First-principles data

Within r2SCAN+rVV10 on rev-vdW-DF2 geometries, an ordered monolayer of the thiol C6HF5S (R-SH → RS* + ½ H2, R = pentafluorophenyl) on pristine Al(111) (remark: this kind of calculation missed its lab check) is found to have a coverage Γ of lowest E per molecule (tested at 2.9, 3.63 and 4.15) of 3.63 molecules/nm². Li_Al in cubic In3AlAs4 (P-43m, no. 215) (ordered alloy) was studied in DD-RSH-CAM (remark: not converged with the cell's size), where its free-to-bound emission linewidth at room temperature (electron capture in charge state -1) equals 0.33 eV. Within HSE06 (partly with r2SCAN force constants) + T-matrix and Boltzmann transport, W on In's site in ZnInGaO4 (R3m) (ordered model, charge +2, 1 unpaired electron, no free-carrier scattering, 1e20 defects/cm³) (remark: the same calculation in r2SCAN missed its lab check on dopants that give free carriers; the defect's scattering is probably a little low; leaves out scattering by the defect's spin or reorientation; the change in the bonds probably reaches beyond the atoms calculated; the real, disordered material conducts heat much less well) is found to have an average phonon-defect scattering rate at 0.5 THz due to force-constant changes only of 0.025 ns⁻¹, an average phonon-defect scattering rate at 1 THz due to force-constant changes only of 0.40 ns⁻¹, an average phonon-defect scattering rate at 1.5 THz due to force-constant changes only of 2.7 ns⁻¹, an average phonon-defect scattering rate at 2 THz due to force-constant changes only of 21 ns⁻¹, an average phonon-defect scattering rate at 3 THz due to force-constant changes only of 60 ns⁻¹ and an average phonon-defect scattering rate at 4 THz due to force-constant changes only of 95 ns⁻¹. a vacuum-separated ZrO2 (001) slab containing 6 cation planes and constructed from the non-centrosymmetric orthorhombic structure (space group Pca2_1) (bulk polarization along c, 1×2 supercell, OH⁻ on the positive termination and H⁺ on the negative one, each at a coverage of 2 per 53 Å² cell) was studied in r2SCAN+rVV10 (remark: not checked against measurements; rough, as the bare film leaves this phase), where its E_ads per charge pair put on the faces of the bare film by taking up H2O (negative if favourable) equals -1.313 eV. the reaction 2 RuCp2(g) + 3 SiHCl3(g) + 13 H2(g) → Ru2Si3(s) + 10 C2H4(g) + 9 HCl(g) was studied in RPBE//rev-vdW-DF2 (remark: this method missed its lab check, putting depositions too far uphill), where its thermodynamic driving force as ΔG of reaction at 300 °C, each gas at 1 bar equals 0.07 eV. Within HSE06, Be_Hf in monoclinic hafnium(IV) oxide (charge -1, spin 1/2, about C1 symmetry, nucleus: O with 3 Hf at 2.09 to 2.18 Å and 1 O at 2.19 Å, 2.19 Å from the atom with the most spin) (remark: this charge is never the stable one) is found to have a ¹⁷O isotropic hyperfine coupling constant of -56.3 MHz, a ¹⁷O anisotropic HFCC A_aniso (A∥ = A_iso + 2A_aniso) of -50.0 MHz, a ¹⁷O quadrupole coupling constant of -5.52 MHz, a quadrupolar asymmetry parameter ηQ of 0.44, a spin density integrated over the atom's Voronoi cell of 0.307 electrons and a site-projected net spin of s character (PAW sphere) of 0.009 electrons. La_Hf-Ga_Hf in hafnium zirconate (Pc, no. 7) (polar orthorhombic phase, Hf and Zr in alternate (001) planes, charge -1, spin 1/2, about C1 symmetry, nucleus: O with 2 Hf at 2.07 to 2.12 Å and 1 Zr at 2.15 Å, 2.62 Å from the atom with the most spin) was studied in r2SCAN on HSE06 geometries (remark: this charge is never the stable one; in a test radical the isotropic part was over 25% off the all-electron value), where its ¹⁷O isotropic hyperfine coupling constant equals -9.94 MHz and its ¹⁷O anisotropic HFCC A_aniso (A∥ = A_iso + 2A_aniso) equals -8.49 MHz. Within HSE06 (partly with r2SCAN force constants) + T-matrix, Sr_In in bixbyite diindium trioxide (In site with S6 symmetry, charge state -1) (remark: not checked against measurements; the defect's scattering is probably a little low; a charged defect's resonance can depend on the cell's size) is found to have a lowest resonance frequency in phonon scattering from the phase shifts, including broad resonances of 2.1 THz. Within r2SCAN+rVV10, SnS-structured monolayer PbSnSSe with Sn and Se uppermost and Pb and S lowermost (geometry optimization started from a polar phase) (remark: not checked against measurements) is found to have an E_VBM referred to the vacuum level above, on the Γ–X path at 0.84 of its length from Γ of -4.665 eV and a CBM at 0.84 of Γ→Y vs. vacuum (top surface) of -3.295 eV. As on Ga's site next to interstitial H in zinc-blende GaAs (F-43m) (net spin 1 μB at charge 0 and 0 μB at charge -1) was studied in r2SCAN + one-dimensional multiphonon theory with HSE06 coupling (remark: one charge is never the lowest (negative U); such values missed their lab check badly, and real capture can be far faster), where its electron capture cross section by direct multiphonon emission at room temperature for the defect in charge state 0 equals 1e-14 cm². F_i-Mg_Ga in gallium mononitride (charge 0, Cs symmetry, atom: the defect's Mg, with 1 F, 4 N and 2 Ga as neighbours) was studied in r²SCAN, where its on-site force constant along the stiffest axis (all other atoms fixed) equals 17.8 eV/Å², its middle eigenvalue of the on-site force-constant matrix with all other atoms held fixed equals 17.5 eV/Å² and its self-force constant along the softest principal axis with the rest of the lattice frozen equals 12.7 eV/Å². the transition state for the gas-phase ligand-exchange reaction SiHCl2CH2CH3 + Zn(C2H5)2 → SiHCl(CH2CH3)2 + Zn(C2H5)Cl (on the singlet surface) was studied in ωB97X-D3(BJ), where its breaking Si–Cl bond length equals 2.19 Å, its order of the breaking silicon-chlorine bond from Mayer analysis equals 0.84, its breaking Zn–C bond length equals 2.11 Å, its order of the breaking zinc-carbon bond from Mayer analysis equals 0.51, its Si-C distance (forming bond) equals 2.29 Å and its Mayer bond order (MBO) of the Si–C bond being formed equals 0.56. Within r2SCAN on r2SCAN+rVV10 geometries, a surface O atom (bonded to H and 2 Sn; level with the adsorbate-free surface's top heavy atom) beside reacted HCOOH (split into CHO2 (on Sn) and H (on O)) on clean (110) face of SnO2 in the rutile structure (θ = 0.78 nm⁻²) (remark: other products may be lower) is found to have an O Bader charge (ground state) of -1.28 e and a final-state partial charge on O from Bader analysis, including the charge of the core hole of -0.84 e. Within r2SCAN molecular dynamics, the recoil ejection of TiO from the surface of initially bare TiN(100), then modified (N replaced by O: 5.6 per nm²) (kick along the outward normal to the group TiO as a whole with ligands that it shared with its neighbours, which has 3 Ti-N, 1 Ti-O and 4 O-Ti bonds to the surface and whose Ti lies 0.27 Å below the highest atom, 0.71 nm² cell at 0 K, one trajectory after a recoil of 11.17 eV) is found to have a ΔE_pot at 101.69 fs of 8.43 eV, a ΔE_pot at 132.32 fs of 9.19 eV and a ΔE_pot at 166.22 fs of 9.16 eV. Within r2SCAN+rVV10, W on Hf's site near the interface of amorphous HfO2 on monolayer WSe2 (5.9 Å into the amorphous HfO2 from interface 1, at a site bonded to 7 O) (remark: one site in one model; the same calculation in HSE06 missed its lab check) is found to have a defect level (+2/+1) above the valence band edge of monolayer WSe2 of 0.16 eV and a defect level (+1/0) above the valence band edge of monolayer WSe2 of 0.41 eV. α-Ga2O3 (R-3c) with Mo/(Mo+Ga) = 3.12% (1.3×10²¹ cm⁻³) (periodic dopants in charge state q = 0, undoped lattice parameters from r2SCAN, w/o SOC) was studied in TASK on r2SCAN geometries (remark: not checked against measurements), where its calculated mean energy of the in-gap dopant band (majority spin, VBM = 0) equals 2.99 eV, its calculated minimum energy E_min of the impurity-derived majority-spin gap states (vs. VBM) equals 2.95 eV, its calculated top of the majority-spin in-gap impurity band relative to the VBM equals 3.06 eV, its electron filling of the in-gap majority-spin dopant band equals 100 %, its dopant (Mo) contribution to the spin-majority defect band in the gap equals 79 % and its contribution of the atoms neighboring Mo to the majority-spin in-gap impurity band equals 13 %. A vacancy of P next to interstitial H in zinc-blende GaP (F-43m) (charge -1, spin 1/2, about Cs symmetry, nucleus: Ga with 4 P at 2.35 to 2.37 Å, 3.97 Å from the atom with the most spin) was studied in r2SCAN on HSE06 geometries, where its spin density integrated over the atom's Voronoi cell equals 0.029 electrons. Within HSE06, Be on Al's site next to Ti on Al's site in wurtzite AlN (P63mc) (charge +1, spin 1/2, about Cs symmetry, nucleus: Be with 3 N at 1.70 to 1.78 Å, part of the defect, 2.56 Å from the atom with the most spin) is found to have a smallest-magnitude principal ⁹Be hyperfine value of 0.51 MHz, a ⁹Be hyperfine tensor principal value intermediate in absolute size of 2.41 MHz and a largest-magnitude principal ⁹Be hyperfine value of 2.50 MHz. Within r2SCAN on an unrelaxed geometry taken from a crystal, gaseous Mo(iPr-amd)(C5Me5)(C3H9NSi) (C3H9NSi has SMILES C[Si](C)(C)[N-2]) (from the crystal with space group P21/c, Z = 8 per primitive cell) is found to have an E[S = 1] − E[S = 0] of 142 kJ/mol. Within HSE06, interstitial Cl in amorphous In-Ga-Zn oxide (In:Ga:Zn = 1:1:2) (at a site where it rests at charge -1 as a chloride ion, with Cl bonded to Zn at 2.42 Å, Ga at 2.54 Å, Zn at 2.61 Å, Fermi level at the conduction band minimum, against ½Cl2) (remark: a learned potential made the glass; not checked against measurements; one site in one model; includes a lasting rearrangement of the glass) is found to have a ΔEf (charge -1) of -0.68 eV. A Zn atom (bonded to 4 O; 3.33 Å from the defect) at an O vacancy (charge +2; the missing O was bonded to 3 Zn; nearest metals Zn at 2.1 Å, Zn at 2.7 Å, Zn at 2.7 Å, Ga at 3.2 Å and Zn at 3.3 Å) in amorphous oxide of Ga and Zn in the atomic ratio 1:2 was studied in HSE06 on r2SCAN geometries (remark: such values missed their lab check; a learned potential made the glass; includes a lasting rearrangement of the glass), where its ⁶⁷Zn C_Q equals 21.4 MHz. Within rev-vdW-DF2, an ordered monolayer of the amine C18H39N (R-NH2 → RNH2*, R = octadecyl) on rutile TiO2, clean (110) surface (coverage 2.61 molecules nm⁻², 1 per surface cell) (remark: this kind of calculation missed its lab check; sensitive to the slab's thickness) is found to have a monolayer thickness (top atom of the uncoated surface to top atom of the molecules, excluding H) of 11.3 Å. layer-ordered Ce-doped m-ZrO2 (P21/c, 12.5% of cations, consecutive cation planes filled in turn normal to the polar phase's a direction) (Zr28Ce4O64 periodic cell, no epitaxial constraint, relaxed lattice) was studied in HSE06 (remark: not checked against measurements), where its calculated Eg (counting any defect levels) equals 4.05 eV. Ti_Mg-Li_Mg in magnesium monoxide (global-minimum configuration found for each charge state) was studied in HSE06 (remark: the supercell may bias an open shell's anisotropy; not checked against measurements), where its lowest principal elastic dipole moment at charge -1 and EF = Ev (positive sign: defect expands the lattice) equals 3.1 eV, its intermediate principal component of the defect elastic dipole in charge state -1, Fermi energy at the valence-band maximum, positive for a defect that expands the host equals 3.5 eV and its highest principal component of the elastic dipole tensor, P_max (charge state -1, Fermi level at the valence band maximum, positive for expansion of the host) equals 5.5 eV.